Ta2Ti2MoP5 (P-6m2)
functional: GGA-PBEsol
frequency of the lowest Γ-point optical mode (negative values denote imaginary frequencies): 82.93 cm^-1

KVBr6 (F-43m)
functional: GGA-PBEsol
Poisson's ratio (Hill): 0.409
polycrystalline longitudinal sound velocity: 1.916 km s⁻¹
transverse acoustic velocity vT in polycrystalline form: 0.750 km s⁻¹
Debye temperature from elastic constants: 79.76 K

ZnHgSeTe (P3m1), (001) plane strained biaxially by +1.5%
functional: PET-OMAD-S (machine-learned potential)
frequency of the lowest Γ-point optical mode (negative values denote imaginary frequencies): 20.59 cm^-1

Ba2N2F (C2/c), -2% biaxial strain in the (001) plane
functional: GGA-PBEsol
remark: doubtful
energy relative to the unstrained structure: 4.026 meV atom⁻¹

InAl3N2As2 (Cm)
functional: GGA-PBEsol
bulk elastic modulus: 94 GPa

ZrNbTi2N4 (Pmm2), cell parameters taken from ZrNbW2N4
functional: GGA-PBEsol
λ: 0.618
electronic mean free path at T = 300 K: 3.313 nm

rhombohedral Sb (R-3m), +3% biaxial strain in the (10-10) plane
functional: r²SCAN
electronic density of states near the Fermi level (within about 0.2 eV): 0.078 states/eV per atom
energy relative to the unstrained structure: 9.170 meV atom⁻¹
avg. in-plane stress (+ = tension): 1.487 GPa

YBi3O4Se2 (Amm2)
functional: GGA-PBEsol
polycrystalline longitudinal sound velocity: 3.929 km s⁻¹
transverse acoustic velocity vT in polycrystalline form: 2.061 km s⁻¹
Debye temperature from elastic constants: 262.3 K